DFT results

Compound; System; Theory; Remark; Result
α-cristobalite SiO2(101) with 4.9 single silanols per nm², after adding 2.5 HCl per nm²; one impact of a neutral 50 eV Ar atom, incident along the normal, on a line that passes 1.64 Å from O 0.3 Å below the top and 1.97 Å from H at the top, slab at 0 K; DFT-r2SCAN; "not checked against measurements; a longer run might end differently; one trajectory, not a mean"; permanent energy change from the Ar impact (relaxed slab with the Ar and any ejected species at rest, vs. untouched slab and free projectile) 11.51 eV
otherwise H-terminated diamond (111) surface; reaction H(g) + NH2* → NH* + H2(g) (abstraction by a radical) at a surface C atom, with an H-terminated C neighbour, 0.88 nm² supercell; r2SCAN+rVV10; -; Bader charge of reacting N (TS) -0.88 e